We ran r²SCAN on a neutral O vacancy in Sc2W3O12 (Pbcn) (site 8d at 0.03 0.32 0.42, O-rich) and found that its formation energy is 5.50 eV.
We ran HSE06 on the (0001) face of thallium bismuth ditelluride (R-3m) (top layer half a plane of Tl, then Te, from the bulk band edges) and found that its EA is 3.35 eV.
When the (001) face of Ag3SnSe2S2 (C2) (top layer half a plane of Ag, then Se) is calculated with r2SCAN+rVV10, the work function φ is 5.85 eV.
When the point defect Ni_Mg in barium magnesium carbonate (R-3) (optimal growth conditions for forming the defect) is calculated with r2SCAN with HSE06 band edges, the formation energy (E_F = E_g/2) is 0.46 eV.